Simulation summary

Formula & System & Method & Remark & Intrinsic coercive field from the path's steepest slope (forward) [MV/cm] & Intrinsic coercive field from the path's steepest slope (backward) [MV/cm] \\
\hline
polar orthorhombic (Pca21) Hf0.5Zr0.5O2 with Er on 6.25% of the cation sites and compensating vacancies on 1.56% of the O sites & (001) film at -2% biaxial strain, one quasi-random Hf15Zr15Er2O63 cell, uniform polarization reversal through the tetragonal structure & DFT-PBEsol & the same calculation in r2SCAN+rVV10 missed its lab check; real films switch at far lower fields & 9.8 & 7.4 \\
Hf0.5Zr0.5O2 (Pca2₁) & (011)-oriented film at -3% epitaxial strain, biaxial, one Hf16Zr16O64 special quasirandom structure, uniform switching through the t-phase & DFT (LDA) & the same calculation in r2SCAN+rVV10 missed its lab check; real films switch at far lower fields & 11.4 & 12.7 \\
(Be, Zr)-codoped w-GaN with Be on 25% and Zr on 25% of cation sites & σ = 0, Ga24Be12Zr12N48 SQS (one configuration), homogeneous P reversal, wurtzite → h-BN-like → inverted wurtzite & DFT (LDA) & the same calculation in r2SCAN+rVV10 missed its lab check; real films switch at far lower fields & 23.5 & 19.9 \\
polar orthorhombic (Pca21) Hf0.5Zr0.5O2 with La on 6.25% of the cation sites and H on 3.12% of the anion sites & stress-free, one quasi-random Hf15Zr15La2O62H2 cell, uniform polarization reversal with oxygen crossing the cation planes, through Pbcm & DFT-r2SCAN & the same calculation in r2SCAN+rVV10 missed its lab check; real films switch at far lower fields & 16.1 & 15.9 \\